Simulation summary

- RuCoSi2, (001) film, about 9 Å thick, with Ni for the outermost Ru: DFT-PBEsol density of states within about 0.2 eV of the Fermi level 0.688 states/eV per atom
- hcp Cu in P63/mmc, (0001) surface, 12.5 Å film: DFT-PBEsol density of states within about 0.2 eV of the Fermi level 0.332 states/eV per atom
- CuZrSi2 in No. 129, (100) slab, slab thickness = 5.5 Å: AM05 density of states within about 0.2 eV of the Fermi level 0.557 states/eV per atom
- MoWNbC3 in No. 38, (010) slab, slab thickness = 4.4 Å: DFT-PBE density of states within about 0.2 eV of the Fermi level 0.716 states/eV per atom